Calculations on BaSrHfPbO6 in Pmmm (in the unit cell of BaSrHfTiO6) with GGA-PBEsol (remark: doubtful) yield a hole effective mass (harmonic mean over directions) of 0.750 m0. With WC, we obtain for thortveitite-type magnesium diarsenate (uniaxial strain ε = -2% along [100]) (remark: doubtful) a hole effective mass (harmonic mean over directions) of 1.481 m0. With PBE+D3(BJ), we obtain for Mg2GeSiO6 in Cc (+4.5% shear strain between [100] and [010]) a hole effective mass (harmonic mean over directions) of 3.917 m0. Calculations on ZrSnSi2O8 in Pm with GGA-PBEsol (remark: doubtful) yield a hole effective mass (harmonic mean over directions) of 3.446 m0. With GGA-PBEsol, we obtain for K4CuAgP2 in C2/m ((100) plane strained biaxially by +1.5%, remaining dimensions unchanged) a hole effective mass (harmonic mean over directions) of 1.747 m0, a strain energy per atom of 1.695 meV atom⁻¹ and a mean in-plane stress (negative in compression) of 0.759 GPa. Calculations on PbSrHf2O6 in Fm-3m with GGA-PBEsol (remark: doubtful) yield a hole effective mass (harmonic mean over directions) of 1.448 m0. With GGA-PBE, we obtain for ordered SrHf0.5Zr0.5O3 in P4/mmm (remark: doubtful) a hole effective mass (harmonic mean over directions) of 1.259 m0. Calculations on In4AlGaSe3S3 in Cm (1.5 GPa) with PBE+D3(BJ) yield a hole effective mass (harmonic mean over directions) of 0.328 m0. With r²SCAN, we obtain for tetragonal LiH2N ((110) in-plane biaxial strain of -4.5%) (remark: doubtful: two programs disagree under PBEsol) a hole effective mass (harmonic mean over directions) of 4.334 m0. With GGA-PBE, we obtain for zinc tin trioxide in R3c ((0001) plane strained biaxially by +3%, remaining dimensions unchanged) a hole effective mass (harmonic mean over directions) of 3.361 m0, a strain energy per atom of 24.80 meV atom⁻¹ and a mean in-plane stress (negative in compression) of 10.92 GPa. Calculations on MnWO4 in P2/c (+3% biaxial strain in the (100) plane) with GGA-PBEsol yield a hole effective mass (harmonic mean over directions) of 0.987 m0, a maximum spin magnetic moment on a single atom of 4.257 μ_B, a strain energy per atom of 13.29 meV atom⁻¹ and a mean in-plane stress (negative in compression) of 6.420 GPa. In experiments on unstrained MnWO4 (P2/c), the ordered moment is 4.42 μB (for Mn). Calculations on scandium orthotantalate in I4_1/a with revTPSS yield a hole effective mass (harmonic mean over directions) of 1.681 m0.